formula  space group  method  ΔE$_{f}$ [eV atom⁻¹]
Li$_{3}$UO$_{4}$  I4/mmm, no. 139  PBEsol  -2.6